First-principles data

| Compound | Space group | Case | Method | Total magnetic moment per atom [μB per atom] |
|---|---|---|---|---|
| TaCrC2 | P4/mmm, #123 | - | WC | 0.5 |
| V2Cr2O3F9 | C2 | - | PBE+U | 0.4 |
| KNaVF6 | F-43m, #216 | - | GGA-PBE | 0.1 |
| Sr2TiRuO6 | P4/mmm, #123 | - | r²SCAN | 0.2 |
| Pb5ZrMn4O15 | Pmm2, #25 | - | PBE+U | 0.5 |
| Ta2Cr3NbC6 | Pmmm | -0.75% uniaxial strain along [010] | LDA | 0.4 |
| MgFeGeO4 | Pnma, #62 | - | PBE+U | 0.0 |
| Na2Ti2Sb2O | I4/mmm, #139 | biaxially strained by +1.2% in the (110) plane | GGA-PBE | 0.1 |
| NdGa3 | Pm-3m | -0.8% biaxial strain in the (001) plane | GGA-PBEsol | 0.0 |
| MnFePtNi | Pmmm | - | GGA-PBE | 1.8 |
| LaSb2FeO6 | R3 | at 7.5 GPa | GGA-PBEsol | 0.5 |
| Mn6OF11 | Amm2, #38 | - | PBE+U | 1.1 |